{"formula": "C₁₀H₄F₂O₂S", "sg": "Pnma, no. 62", "case": "at 3 GPa", "xc": "r²SCAN+D3(BJ)", "hole mass (harmonic mean over directions) [m_e]": 4.192}
{"formula": "Ag₂TiBr₆", "sg": "R-3, no. 148", "xc": "r²SCAN+rVV10", "remark": "doubtful", "hole mass (harmonic mean over directions) [m_e]": 1.876}
{"formula": "hexagonal Ge₂Bi₂Te₅", "sg": "P-3m1, no. 164", "case": "-1.6% biaxial strain in the (0001) plane", "xc": "DFT (r2SCAN)", "hole mass (harmonic mean over directions) [m_e]": 0.138}
{"formula": "NbIrPb", "sg": "F-43m, no. 216", "xc": "DFT-PBEsol", "remark": "doubtful", "hole mass (harmonic mean over directions) [m_e]": 0.709}
{"formula": "actinium sesquioxide", "sg": "P-3m1, no. 164", "case": "-3% biaxial strain in the (0001) plane, other dimensions held", "xc": "DFT-PBEsol", "hole mass (harmonic mean over directions) [m_e]": 1.065, "energy relative to the unstrained cell [meV/atom]": 34.77, "mean in-plane stress, positive in tension [GPa]": -10.92}
{"formula": "CaSnC₂O₆", "sg": "R-3, no. 148", "xc": "DFT-PBEsol", "hole mass (harmonic mean over directions) [m_e]": 2.359, "shear modulus (Hill average) [GPa]": 24.61, "Young's modulus (Hill average) [GPa]": 66.64, "elastic constant C11 [GPa]": 136.9, "elastic constant C12 [GPa]": 66.20}
{"formula": "cubic monocalcium silicate perovskite", "case": "at 6 GPa", "xc": "DFT (LDA)", "hole mass (harmonic mean over directions) [m_e]": 0.847}
{"formula": "Li₂MnSiSe₄", "sg": "I-42m, no. 121", "case": "+0.75% biaxial strain in the (001) plane", "xc": "DFT-PBEsol", "hole mass (harmonic mean over directions) [m_e]": 0.675, "largest spin moment on one atom [μB]": 4.206, "energy relative to the unstrained cell [meV/atom]": 0.455, "mean in-plane stress, positive in tension [GPa]": 0.453}
{"formula": "C₆H₁₂N₂O₈", "sg": "P-1, no. 2", "xc": "rVV10", "remark": "doubtful", "hole mass (harmonic mean over directions) [m_e]": 3.121}
{"formula": "silver vanadium trioxide", "sg": "R-3, no. 148", "xc": "revTPSS", "hole mass (harmonic mean over directions) [m_e]": 1.884}
{"formula": "dibarium trisilicate", "sg": "P2₁, no. 4", "case": "+1.5% biaxial strain in the (001) plane", "xc": "hybrid DFT (HSE06)", "remark": "doubtful", "hole mass (harmonic mean over directions) [m_e]": 5.063}
{"formula": "Ca₂ZnO₃", "sg": "P-3m1, no. 164", "xc": "v2-sregTM", "hole mass (harmonic mean over directions) [m_e]": 0.913}
{"formula": "AgAlSe2", "sg": "Ibam", "xc": "v2-sregTM", "hole mass (harmonic mean over directions) [m_e]": 1.139}
{"formula": "InHOSe", "sg": "P2₁/m, no. 11", "xc": "DFT-PBEsol", "remark": "doubtful", "hole mass (harmonic mean over directions) [m_e]": 0.357}
{"formula": "C6H2Br2N2O", "sg": "P212121", "xc": "rVV10", "remark": "doubtful", "hole mass (harmonic mean over directions) [m_e]": 6.322}
{"formula": "C₆H₁₄Se₅", "sg": "C2, no. 5", "case": "at 3 GPa", "xc": "GLLB-SC", "remark": "doubtful", "hole mass (harmonic mean over directions) [m_e]": 1.391}
{"formula": "BaIn₂SnO₆", "sg": "R-3, no. 148", "case": "on the lattice of SrIn2SnO6", "xc": "DFT (LDA)", "remark": "doubtful", "hole mass (harmonic mean over directions) [m_e]": 1.947}
{"formula": "NaHgN3O6", "sg": "R3", "xc": "BEEF-vdW", "remark": "doubtful", "hole mass (harmonic mean over directions) [m_e]": 2.694}
{"formula": "huanzalaite (magnesium wolframate)", "case": "-1.5% uniaxial strain along [010]", "xc": "DFT (r2SCAN)", "remark": "doubtful", "hole mass (harmonic mean over directions) [m_e]": 2.382}
{"formula": "ordered Mo₀.₅W₀.₅S₁.₇₅Te₀.₂₅", "sg": "P3m1, no. 156", "xc": "rev-vdW-DF2", "hole mass (harmonic mean over directions) [m_e]": 1.248}
{"formula": "RbKZnTe", "sg": "F-43m, no. 216", "case": "on the lattice of RbKHgTe", "xc": "MGGAC", "hole mass (harmonic mean over directions) [m_e]": 0.545}
{"formula": "Rb₂Ga₂As₂O", "sg": "C2/m, no. 12", "xc": "PBEsol+D3(BJ)", "hole mass (harmonic mean over directions) [m_e]": 0.369}
{"formula": "magnesium aluminium oxide", "sg": "Cmce, no. 64", "xc": "LAK", "remark": "doubtful", "hole mass (harmonic mean over directions) [m_e]": 1.725}
{"formula": "YBiO₂Se", "sg": "Cmcm, no. 63", "xc": "DFT-PBEsol", "hole mass (harmonic mean over directions) [m_e]": 0.574}
{"formula": "Ga₆NP₄As", "sg": "P3m1, no. 156", "xc": "hybrid DFT (HSE06)", "remark": "doubtful: the gap is so narrow that the bands may be inverted", "hole mass (harmonic mean over directions) [m_e]": 0.187}
{"formula": "ordered Mg₀.₅Zn₀.₅MoO₄", "sg": "P2, no. 3", "case": "+0.75% shear strain between [010] and [001]", "xc": "DFT-PBEsol", "remark": "doubtful", "hole mass (harmonic mean over directions) [m_e]": 2.286}
{"formula": "C₂H₄N₂O₂", "sg": "P2₁/c, no. 14", "case": "at 6 GPa", "xc": "r²SCAN+D3(BJ)", "remark": "doubtful", "hole mass (harmonic mean over directions) [m_e]": 2.412}
{"formula": "ordered CuCNSe₀.₅S₀.₅", "sg": "Pm, no. 6", "xc": "DFT (r2SCAN)", "hole mass (harmonic mean over directions) [m_e]": 0.584}
{"formula": "LiCdAlTe₃", "sg": "Cm, no. 8", "xc": "DFT-PBEsol", "remark": "doubtful", "hole mass (harmonic mean over directions) [m_e]": 0.380}
{"formula": "CsIF", "sg": "I4/mmm", "xc": "WC", "hole mass (harmonic mean over directions) [m_e]": 1.304, "elastic constant C44 [GPa]": 4.75}
{"formula": "ordered In₀.₂₅Al₀.₇₅S", "sg": "P6₃mc, no. 186", "xc": "r²SCAN+D3(BJ)", "hole mass (harmonic mean over directions) [m_e]": 0.700, "median energy of the optical transitions [eV]": 6.087}
{"formula": "Pb2ScBiO6", "sg": "Fm-3m", "xc": "AK13", "remark": "doubtful", "hole mass (harmonic mean over directions) [m_e]": 1.805}